barium zinc fluoride (BaZnF<sub>4</sub>) (space group #166) | DFT (PBEsol) | enthalpy of formation: -2.89 eV/atom
CuGaAsCl (space group I212121) | PET-MAD-S 1.6 (machine-learned potential) | enthalpy of formation: -0.36 eV/atom
Li<sub>2</sub>MnO<sub>8</sub>V<sub>3</sub> (space group #160) | DFT (PBE) | enthalpy of formation: -2.22 eV/atom
CdO<sub>8</sub>S<sub>2</sub>Sr (space group #38) | SevenNet-l3i5 (machine-learned potential) | enthalpy of formation: -1.78 eV/atom
YScNi2Ga10 (space group Pmmm) | PET-OMat-S (machine-learned potential) | enthalpy of formation: -0.44 eV/atom
tetragonal barium plumbate (space group #140) | LAK | enthalpy of formation: -1.99 eV/atom
Ca<sub>2</sub>CdF<sub>8</sub>Sn (space group #99) | PBE+D3(BJ) | enthalpy of formation: -2.91 eV/atom
C11b niobium disilicide (space group #139) | rSCAN (remark: doubtful: it includes the strain energy of another functional's geometry) | enthalpy of formation: -0.41 eV/atom [experiment: NbSi2 (P6222): formation enthalpy -138.2 kJ/mol]
Si<sub>8</sub>TaZr<sub>3</sub> (space group #21) | r2SCAN meta-GGA | enthalpy of formation: -0.50 eV/atom
AlAs<sub>3</sub>Ga<sub>2</sub> (space group #156), P3m1 atomic arrangement with 17% mixed pairs | DFT (PBEsol) (remark: doubtful: it includes the strain energy of another functional's geometry) | enthalpy of formation: -0.31 eV/atom
ordered Ta<sub>0.5</sub>Nb<sub>0.5</sub>P (space group #8) | r2SCAN+SOC | enthalpy of formation: -1.06 eV/atom
K3LiCr2O8 (space group P-3m1) | DFT (PBEsol) | enthalpy of formation: -2.07 eV/atom
Li<sub>2</sub>O<sub>6</sub>SbTa (space group #148) | DFT (PBE) | enthalpy of formation: -2.15 eV/atom
tritungsten carbide (W<sub>3</sub>C) (space group #62) | r2SCAN meta-GGA | enthalpy of formation: 0.17 eV/atom
Ga2PSb (space group P4/mmm) | DFT-LDA | enthalpy of formation: 0.10 eV/atom
ZrSnSe4 (space group P-4m2) | DFT (PBE) (remark: doubtful: it includes the strain energy of another functional's geometry) | enthalpy of formation: -0.61 eV/atom